First-principles data

TiSi₃TaC₅ [P3m1, No. 156], neutral Li in an interstitial position (Liᵢ), 40-atom simulation cell, with respect to the elemental phases
functional: r2SCAN+SOC
formation enthalpy: 0.61 eV

InAl₃PAs₃ [P3m1, No. 156], neutral As vacancy (V(As)) (site 2 of 3), 32-atom simulation cell, with respect to the elemental phases
functional: DFT-LDA
remark: doubtful: it includes the strain energy of another functional's geometry
formation enthalpy: 3.94 eV